InGaZnO₄ quenched into the amorphous state at 3 K ps⁻¹, Zn atom (neighbours O at 1.91, 1.94, 2.07 and 2.11 Å; nearest metal Zn at 2.84 Å; 5.12 Å from the defect) at an O vacancy holding two H (charge +1; as H2; the missing O was bonded to 1 In, 1 Ga and 1 Zn; nearest metals In at 2.1 Å, Zn at 2.4 Å, Zn at 2.9 Å, Ga at 3.0 Å and Ga at 3.2 Å) by HSE06 on r²SCAN geometries (remark: not checked against measurements; a learned potential made the glass; it may ionize in a larger cell; the isotropic part lacks core polarization; this form is never the stable one in HSE06) -> zinc-67 isotropic hyperfine constant 38.2 MHz, smallest-magnitude principal value of the ⁶⁷Zn hyperfine tensor 37.5 MHz, intermediate-magnitude principal component of the zinc-67 hyperfine interaction 37.5 MHz, largest-magnitude ⁶⁷Zn A-tensor principal component 39.6 MHz